Computed values

Q: What does r²SCAN+rVV10 give for orthorhombic Cs₂Ba₃Bi₄ in Pnma, orthorhombic?
A: The bulk modulus B is 23 GPa.

Task: estimate the HSE06 with spin-orbit coupling result for rhombohedral Mg₆Bi₃As in R-3, rhombohedral.
Answer: offset of the lowest direct bandgap above the fundamental bandgap (HSE06 hybrid functional with spin–orbit interaction) 0.00 eV and SOC-induced band gap narrowing (HSE06) 0.38 eV

Task: estimate the HSE06 result for Th2PaAuAs2 in P-3m1.
Answer: theoretical bandgap energy 0.00 eV

Q: What does r²SCAN give for tetragonal ThFe₂Ge₂ in I4/mmm, tetragonal?
A: The formation energy is -0.42 eV per atom.